Calculated properties

compound; symmetry; theory; result
K4NaLiP2; C2/m; PBEsol; "avg. distance from Na to its 3 NNs 2.957 Å; avg. distance from Li to its 3 NNs 2.826 Å"
Cs8Rb2KNaAs4; Imm2; PBEsol; avg. distance from Na to its 3 NNs 3.317 Å